Calculations on GaZn2Au6Hf3 [Immm] with HSE06 yield a volume of 17.7 Å³/atom. Calculations on TiNbVW [F-43m] with PET-OMAD-S (machine-learned potential) yield a lowest optical phonon at the zone centre (negative if imaginary) of 149.5 cm⁻¹. With PET-OMat-S (machine-learned potential), we obtain for V3Au5 [Amm2] an energy of formation of 0.06 eV/atom. Calculations on CdZn2S3 [Cc] with PET-OMAD-S (machine-learned potential) yield a volume of 20.9 Å³/atom.